DFT results

r²SCAN+rVV10 predicts that a parallel bilayer of Bi2Se3 with its upper layer shifted 5/12 of the cell's long diagonal from AbCaB BcAbC stacking (sites lettered from the bottom, anions in capitals, AbCaB CaBcA is at 1/3) (remark: not checked against measurements) has an energy relative to AbCaB CaBcA stacking of 18.32 meV per unit cell and an interlayer distance between facing atomic planes of 2.940 Å.